Formula & Space group & System & Functional & Remark & Result \\
\hline
Ga4As3Bi & P-43m & selenium incorporated on the arsenic sublattice (Se_As), 1 in 12 & vdW-DF2 & - & calculated gap between filled and empty levels 0.000 eV \\
zinc blende indium mononitride & - & lithium incorporated on the indium sublattice (Li_In), 1 in 27 & r²SCAN & doubtful: the moment doesn't fit the electron count, so bands are partly filled on this k-mesh & calculated gap between filled and empty levels 0.000 eV \\
Cu2CdSnS3Se & Cm & bismuth incorporated on the tin sublattice (Bi_Sn), 1 in 4 & DFT-LDA & - & calculated gap between filled and empty levels 0.000 eV \\
LT-TiPtGe & - & chromium incorporated on the titanium sublattice (Cr_Ti), 25% Cr & RS-DDH & doubtful & calculated gap between filled and empty levels 0.112 eV \\
TaP (tantalum monophosphide) & I41md & neutral aluminum at an interstitial site (Al_i), 36-atom cell & HSE & - & calculated gap between filled and empty levels 0.000 eV \\
Sn3PtS4Se4 & P3m1 & aluminum incorporated on the tin sublattice (Al_Sn) (site 1 of 3), 1 in 9 & rVV10 & - & calculated gap between filled and empty levels 0.000 eV \\
HgGa4Sb4Se & R3m & - & r²SCAN & - & calculated gap between filled and empty levels 0.174 eV \\
AgSn2As3 & Cc & aluminum incorporated on the tin sublattice (Al_Sn) (site 2 of 2), 1 in 12 & TM & - & calculated gap between filled and empty levels 0.000 eV \\
SnGe10Si & Cm & neutral silicon interstitial (Si_i), 36-atom cell & HSE & - & calculated gap between filled and empty levels 0.000 eV \\
In4Al3P7 & R3m & neutral missing phosphorus atom (v_P) (site 5 of 7), 42-atom cell & r²SCAN & doubtful: the moment doesn't fit the electron count, so bands are partly filled on this k-mesh & calculated gap between filled and empty levels 0.000 eV \\
antiperovskite Ca3SnO & Pm-3m & Si substituting for Sn, 1 in 8 & N12 & - & calculated gap between filled and empty levels 0.000 eV \\
fergusonite lutetium orthotantalate & C2/c & iridium incorporated on the lutetium sublattice (Ir_Lu), 1 in 4 & GGA-PBEsol & - & calculated gap between filled and empty levels 1.585 eV \\
InAl5As4Sb2 & P3m1 & Hg substituting for Al (site 4 of 5), 1 in 20 & HSE & - & calculated gap between filled and empty levels 0.000 eV \\
Ag3PtF7 & Cm & neutral platinum-on-silver antisite defect (Pt_Ag) (8-fold site), 33-atom cell & LC-ωPBE & - & calculated gap between filled and empty levels 5.955 eV; net spin moment of the cell 1 μB; largest spin moment on one atom 0.495 μB \\
MgPb4S5 & C2/m & antimony incorporated on the lead sublattice (Sb_Pb) (site 1 of 2), 1 in 12 & DFT-LDA & - & calculated gap between filled and empty levels 0.000 eV \\
SrSiO3 (strontium metasilicate) & Pm-3m & molybdenum incorporated on the strontium sublattice (Mo_Sr), 1 in 7 & DD-r2SCANH & - & calculated gap between filled and empty levels 3.490 eV; net spin moment of the cell 4 μB; largest spin moment on one atom 3.258 μB \\